Simulation summary

* a-InGaZnO (In:Ga:Zn = 1:4:1), O atom (neighbours Ga at 1.84 Å (which has 4 O), Ga at 1.86 Å (4 O), Ga at 2.05 Å (5 O), In at 2.50 Å (7 O)), defect-free, quenched sample 5, 1 eV broadening, energy scale calibrated to ZnO's measured peak: r2SCAN with half a core hole (remark: not checked against measurements; a learned potential made the glass) O K-edge absorption cross section at the 1st of 2 peaks 1.71 Mb, maximum cross-section σ_max of O K-edge absorption peak 2 of 2 0.80 Mb
* a-In-Ga-O (cation ratio In:Ga = 1:5), O atom (neighbours Ga at 1.77 Å (which has 4 O), Ga at 1.80 Å (4 O); 2.2 Å from the defect) at an O vacancy (charge +2; the missing O was bonded to 1 In and 2 Ga; nearest metals Ga at 2.0 Å, In at 2.4 Å, Ga at 2.5 Å, Ga at 3.4 Å and Ga at 3.7 Å), 1 eV broadening, energy scale calibrated to ZnO's measured peak: LAK with a full core hole on r2SCAN geometries (remark: not checked against measurements; a learned potential made the glass; the structure isn't a minimum in HSE06; includes a lasting rearrangement of the glass) O K-edge absorption cross section at the 1st of 3 peaks 0.97 Mb, maximum cross-section σ_max of O K-edge absorption peak 2 of 3 0.79 Mb, O K-edge XANES intensity at the top of peak 3 of 3 (as a cross section) 0.52 Mb
* amorphous Ga-Zn oxide (Ga:Zn = 1:2), O atom (neighbours Ga at 1.83 Å (which has 4 O), Zn at 1.84 Å (4 O), Zn at 1.94 Å (5 O)), defect-free, quenched sample 3, 1 eV broadening, energy scale calibrated to ZnO's measured peak: r2SCAN with half a core hole (remark: not checked against measurements; a learned potential made the glass) O K-edge absorption cross section at the 1st of 2 peaks 1.21 Mb, maximum cross-section σ_max of O K-edge absorption peak 2 of 2 0.72 Mb
* InGaZnO4 (amorphous, quench rate = 270 K/ps), mean spectrum of 8 random O atoms, defect-free, quenched sample 6, 1 eV broadening, energy scale calibrated to ZnO's measured peak: r2SCAN with half a core hole (remark: not checked against measurements; a learned potential made the glass) O K-edge absorption cross section at the 1st of 2 peaks 1.01 Mb, maximum cross-section σ_max of O K-edge absorption peak 2 of 2 0.90 Mb
* a-InGaZnO (In:Ga:Zn = 10:1:1), O atom (neighbours Ga at 1.89 Å (which has 4 O), In at 2.19 Å (5 O), In at 2.20 Å (5 O), In at 2.51 Å (6 O)), defect-free, quenched sample 5, 1 eV broadening, energy scale calibrated to ZnO's measured peak: r2SCAN with half a core hole (remark: not checked against measurements; a learned potential made the glass) O K-edge absorption cross section at the 1st of 3 peaks 0.88 Mb, maximum cross-section σ_max of O K-edge absorption peak 2 of 3 1.12 Mb, O K-edge XANES intensity at the top of peak 3 of 3 (as a cross section) 1.14 Mb
* amorphous Ga-Zn oxide (Ga:Zn = 1:5), O atom (neighbours Zn at 1.82 Å (which has 3 O), Zn at 1.98 Å (4 O), Zn at 2.03 Å (4 O), Zn at 2.03 Å (4 O); 3.03 Å from the defect) at an O vacancy (charge +2; the missing O was bonded to 5 Zn; nearest metals Zn at 2.3 Å, Zn at 2.3 Å, Zn at 2.4 Å, Zn at 2.6 Å and Zn at 2.7 Å), 1 eV broadening, energy scale calibrated to ZnO's measured peak: r2SCAN with half a core hole (remark: not checked against measurements; a learned potential made the glass; includes a lasting rearrangement of the glass) O K-edge absorption cross section at the 1st of 4 peaks 1.07 Mb, maximum cross-section σ_max of O K-edge absorption peak 2 of 4 1.07 Mb, O K-edge XANES intensity at the top of peak 3 of 4 (as a cross section) 0.64 Mb, O K-edge NEXAFS peak height (absolute cross section, 4th of 4 peaks) 0.58 Mb
* amorphous In2O3, O atom (of a hydroxyl; neighbours In at 2.17 Å (which has 6 O), In at 2.21 Å (5 O), In at 2.38 Å (6 O); H at 0.971 Å; 0.97 Å from the defect) at interstitial H (charge +1; as a hydroxyl; nearest metals In at 2.7 Å, In at 2.7 Å, In at 2.7 Å, In at 3.2 Å and In at 3.8 Å), 1 eV broadening, energy scale calibrated to ZnO's measured peak: r2SCAN with half a core hole (remark: not checked against measurements; a learned potential made the glass; the structure isn't a minimum in HSE06) O K-edge absorption cross section at the 1st of 3 peaks 1.15 Mb, maximum cross-section σ_max of O K-edge absorption peak 2 of 3 1.16 Mb, O K-edge XANES intensity at the top of peak 3 of 3 (as a cross section) 0.65 Mb
* a-InGaZnO (In:Ga:Zn = 3:2:1), O atom (neighbours Ga at 1.82 Å (which has 4 O), Zn at 1.97 Å (5 O), In at 2.13 Å (6 O)), defect-free, quenched sample 2, 1 eV broadening, energy scale calibrated to ZnO's measured peak: LAK with a full core hole on r2SCAN geometries (remark: not checked against measurements; a learned potential made the glass) O K-edge absorption cross section at the 1st of 2 peaks 0.96 Mb, maximum cross-section σ_max of O K-edge absorption peak 2 of 2 1.04 Mb